{"formula": "gaseous MoCl4(NMe2)", "case": "name: tetrachloro(dimethylamido)molybdenum", "xc": "binary-encounter-Bethe (BEB) theory on G0W0 levels//ωB97X-D3(BJ)", "remark": "not checked against measurements", "Maxwellian-averaged ionization rate coefficient at an electron temperature of 2 eV [m³/s]": 6.9e-16, "Maxwellian-averaged ionization rate coefficient at an electron temperature of 3 eV [m³/s]": 5.9e-15, "Maxwellian-averaged ionization rate coefficient at an electron temperature of 5 eV [m³/s]": 3.9e-14, "Maxwellian-averaged ionization rate coefficient at an electron temperature of 10 eV [m³/s]": 2e-13}
{"formula": "Mo(CH2CHCH2)Cp(CO)2 adsorbed on Mo(111)", "xc": "detailed balance with unit sticking on optB88-vdW//rev-vdW-DF2", "remark": "the same calculation in rev-vdW-DF2 missed its lab check on binding energies; some starts fell apart, so it may be short-lived", "base-10 logarithm of the desorption rate constant in s⁻¹ at 200 °C": -29.6, "base-10 logarithm of the desorption rate constant in s⁻¹ at 300 °C": -20.8, "base-10 logarithm of the desorption rate constant in s⁻¹ at 400 °C": -14.7}
{"formula": "RuSi", "sg": "Pm-3m, cubic", "case": "vacancy-mediated Fe diffusion, Si-substitutional, in a pair with V_Si, rich limits at Δμi = 0 or zero vacancy formation energy, whichever is reached first, without other compounds", "xc": "RPBE on r2SCAN geometries", "remark": "the same calculation in r2SCAN missed its lab check; diffusion in real samples may be far faster", "activation energy of diffusion with equilibrium vacancies, Ru-rich [eV]": 2.85, "activation energy of diffusion with equilibrium vacancies, Si-rich [eV]": 3.32}
{"formula": "α-cristobalite SiO2(101) with 4.9 single silanols per nm²", "case": "reaction Zr-O-H* + SiH3(NiPr2) → Zr-O-SiH3* + HNiPr2 (next cycle's ligand exchange; following O-H* + ZrCl4 → O-ZrCl3* + HCl and then O-ZrCl3* + H2O → O-ZrCl2(OH)* + HCl and then O-ZrCl2(OH)* + H2O → O-ZrCl(OH)2* + HCl and then O-ZrCl(OH)2* + H2O → O-Zr(OH)3* + HCl; the grafted Zr is bonded to one O and one OH of the surface), 1.63 nm² cell", "xc": "r2SCAN+rVV10", "reaction-induced change in the cell's outward surface dipole, with any gaseous byproduct removed, relative to the surface before the step [e Å]": -0.07}
{"formula": "ferroelectric orthorhombic HfO2", "case": "(Al_{Hf}–Ta_{Hf}) defect complex, charge -1, spin 1/2, about C1 symmetry, nucleus: Ta with 7 O at 1.97 to 2.33 Å, part of the defect and with the most spin", "xc": "hybrid DFT (HSE06)", "remark": "transition-metal guests' couplings missed their lab check; the electron may be partly the host's own; the orbital term is left out, and may be large; the isotropic part lacks core polarization; in a test radical the isotropic part was over 25% off the all-electron value", "dipolar hyperfine coupling constant of ¹⁸¹Ta (T in A∥ = a_iso + 2T) [MHz]": -78.3}
{"formula": "germanium vacancy close to the Ge(001)/HfO2 interface", "case": "4-fold Ge-coordinated site in Ge, 3.2 Å away from interface 1, where the upper Ge(001) face meets HfO2", "xc": "HISS", "remark": "one site in one model; includes a wider rearrangement of the stack; an unsure charge correction; the same calculation in HSE06 missed its lab check", "(+4/+3) charge transition level above the Ge VBM [eV]": 0.01, "(+3/+2) charge transition level above the Ge VBM [eV]": 0.22, "(+2/+1) charge transition level above the Ge VBM [eV]": 0.71}
{"formula": "pristine Ru(0001)", "case": "Ti atom (bonded to 4 F, and to Ru of the surface) of intact adsorbed TiF4, coverage = 0.99/nm2", "xc": "PBEsol ΔSCF on r2SCAN+rVV10 geometries", "remark": "its lab check passed, but had no case like this; its calibration, in a metal, may not carry over; less sure for a transition metal in a compound", "Ti 2p3/2 core-level binding energy relative to EF (calibrated against one experimental peak) [eV]": 455.69}
{"formula": "splitting of surface-bound N2H4 into 2 surface-bound NH2 fragments on the (211) face of rhodium already carrying 2.8 CH2CHCH2 per square nanometer", "case": "surface cell area 1.07 nm²", "xc": "harmonic transition-state theory on RPBE//rev-vdW-DF2", "remark": "any barrier to entering the layer is left out", "base-10 logarithm of the reaction probability per incident gas molecule at 300 °C, if not blocked by the layer": -6.3}
{"formula": "fourth intermediate in the aqueous cleavage of the Si-N bond of Si(NH2)2(OH)-N(SiH3)2 (a cluster model of silicon nitride) by two HF", "case": "3 further explicit waters, etchant at 1 mol/L, its parts already together, associative path; at this point: adduct", "xc": "ωB97M-V/SMD//B3LYP-D4", "Wiberg bond index (WBI) for the Si-N bond to the departing group": 0.47, "IAO net charge q(Si) of the central atom [e]": 1.84, "IAO partial charge of the leaving nitrogen atom [e]": -1.13}
{"formula": "β-Si3N4(0001) (NH2: 6.0 nm⁻², NH: 6.0 nm⁻²)", "case": "band of the twist of CH2 bonded to two C (mixed with the twist of CH2 bonded to C and Si; one mode per cell) at the reacting site after the step N-H* + Si(nPr)(OMe)3 → N-Si(nPr)(OMe)2* + MeOH, cell area 1.5 nm²", "xc": "r2SCAN+rVV10", "remark": "the product may have lower forms", "band composition (share of the assigned motion) [%]": 66}
{"formula": "Aurivillius-phase SrBi2Ta2O9", "sg": "Cmc21", "case": "interstitial Co", "xc": "hybrid DFT (HSE06)", "remark": "a lower state may be missing; this method missed its lab check on levels", "0–0 transition energy for electron capture starting from charge state +3 [eV]": 2.03, "relaxation energy for electron capture in charge state +3 [eV]": 1.38, "⟨ħω⟩ (e⁻ capture, initial q = +3) [meV]": 65, "classical ΔEb for nonradiative electron capture at charge +3 [eV]": 0.08}
{"formula": "the aqueous cleavage of the Si-N bond of Si(NH2)(OH)2-NH2 (a cluster model of silicon nitride) by OH⁻ with N(CH3)4⁺", "case": "3 further explicit waters, etchant at 1 mol/L, its parts already together, associative path", "xc": "ωB97M-V/SMD//B3LYP-D4", "remark": "this method missed its lab check; ωB97M-V's Si-N barriers are far below those from measured etch rates", "overall free-energy barrier ΔG‡ (25 °C, largest climb from the reactants or any earlier minimum) [kJ mol⁻¹]": 55.3, "log10 k (Eyring, per bond, k in s⁻¹, 25 °C, 1 M preassociated etchant)": 3.1}